{"formula": "T-phase (P42/nmc) ZrO2 (001) film with 6 layers of metal ions and vacuum on both sides", "case": "HCl adsorbed on both surfaces at 2 per 26 Å² each, indexed to lattice parameters 3.6, 3.6 and 5.2 Å", "xc": "one-shot HSE06 on r²SCAN+rVV10 orbitals and geometries", "remark": "this method missed its lab check; sensitive to the arrangement of H; the k-mesh can miss a band edge", "ionization energy from the bulk VBM averaged over both surfaces [eV]": 9.95}
{"formula": "free-standing (001) slab of monoclinic (P21/c) Hf0.5Zr0.5O2 with 6 cation layers", "case": "alternating Hf/Zr layers, coverage of 1 HF per 27 Å² surface cell on each side", "xc": "r²SCAN+rVV10", "remark": "the same calculation in HSE06 missed its lab check; sensitive to the arrangement of H; the k-mesh can miss a band edge", "ionization energy (IE) from the bulk VBM to the higher of the two faces' vacuum levels [eV]": 7.88, "depth of the bulk valence band maximum below the lower of the two surface vacuum levels [eV]": 7.77}
{"formula": "a free-standing (110) film of 6 cation layers cut from tetragonal (P42/nmc) HfO2", "case": "indexed on a 3.6 × 3.6 × 5.2 Å cell, with 4 H2O taken up on each face per 26 Å² cell", "xc": "r²SCAN+rVV10", "remark": "the same calculation in HSE06 missed its lab check; some molecules are loosely bound and turn easily; sensitive to the arrangement of H; the k-mesh can miss a band edge", "ionization energy from the bulk VBM averaged over both surfaces [eV]": 6.62}
{"formula": "freestanding (100)-oriented film of SnO2 in the α-PbO2 structure (Pbcn, 4 cation layers thick)", "case": "hkl relative to a 4.7 Å × 5.7 Å × 5.2 Å cell, unpassivated", "xc": "r²SCAN+rVV10", "remark": "not checked against measurements; the k-mesh can miss a band edge", "ionization energy averaged over both surfaces [eV]": 8.29, "χ (mean of both faces) [eV]": 6.54, "calculated band gap (counting any surface states) [eV]": 1.75}
{"formula": "substrate-free brookite-type TiO2 film ((100) orientation, 8 cation layers)", "case": "hkl relative to a 9.2 Å × 5.4 Å × 5.1 Å cell, unpassivated", "xc": "one-shot HSE06 on r²SCAN+rVV10 orbitals and geometries", "remark": "this method missed its lab check; the k-mesh can miss a band edge", "ionization energy from the bulk VBM averaged over both surfaces [eV]": 8.70}
{"formula": "T-phase (P42/nmc) Hf0.5Zr0.5O2 (101) film with 6 layers of metal ions and vacuum on both sides", "case": "indexed on a 3.6 × 3.6 × 5.2 Å cell, Hf and Zr in alternate planes, bare, doped with 1 Sr for Hf and 1 O vacancy per 45 Å² cell, dopants in the outermost cation layer", "xc": "one-shot HSE06 on r²SCAN+rVV10 orbitals and geometries", "remark": "not checked against measurements; the doped film is only metastable; the k-mesh can miss a band edge", "IP (surface near the dopants) [eV]": 7.13, "IP (far surface) [eV]": 7.41, "dopant-side electron affinity [eV]": 1.98, "electron affinity of the far surface [eV]": 2.26, "calculated band gap (counting any surface states) [eV]": 5.15}
{"formula": "unsupported MgO(100) film (NaCl structure, Fm-3m, 8 cation layers)", "case": "2×2 surface unit cell, area 35 Å², NH3 adsorbed on both sides, 1 on each", "xc": "one-shot HSE06 on r²SCAN+rVV10 orbitals and geometries", "remark": "this method missed its lab check; sensitive to the arrangement of H; the k-mesh can miss a band edge", "ionization energy from the bulk VBM averaged over both surfaces [eV]": 4.74}
{"formula": "freestanding (001)-oriented HfO2 thin film 6 cation layers thick, cut from the ferroelectric orthorhombic Pca2_1 phase", "case": "P ∥ c, 1×2 supercell of area 52 Å², 2 OH⁻/H⁺ adsorbate pairs on the +/− polar faces, 2 Lu on Hf sites plus 1 V_O, dopants in the first cation layer at the − face", "xc": "r²SCAN+rVV10", "remark": "not checked against measurements; sensitive to the arrangement of H; the k-mesh can miss a band edge; 4f levels left out", "surface ionization energy at the positive end of the polarization [eV]": 6.74, "ionisation potential at the negatively polarised face [eV]": 5.47, "electron affinity (positive polarization face) [eV]": 3.06, "electron affinity of the negative polar surface [eV]": 1.80, "calculated band gap (counting any surface states) [eV]": 3.67}